Calculated properties

Calculations on P substituting for Si, plus added H, near the SiO$_{2}$/Si(001) interface in structural model 3 (Si side of interface 1, d = 0.3 Å) with HSE06 (remark: one site in one model; shallow levels aren't counted; the passivant doesn't stay bonded at the defect) yield a charge state stable for all Fermi levels in the Si band gap of 0.00 e.

With r2SCAN, we obtain for an N dangling bond (backed by two Si) with added F near the interface of Si3N4 on Si(001) (1.4 Å into the amorphous Si3N4 from interface 2) (remark: one site in one model; shallow levels aren't counted; a lower structure may be missing) a charge state stable for all Fermi levels in the Si band gap of 0.00 e.

With TASK, we obtain for a regular Hf atom (as a self-trapping site) near the interface of HfO2/SiO2 on Si(001) (0.7 Å into the amorphous SiO2 from interface 2, the first interface of SiO2 with HfO2, at a site bonded to 5 O) (remark: one site in one model; shallow levels aren't counted) a charge state stable for all Fermi levels in the Si band gap of 0.00 e.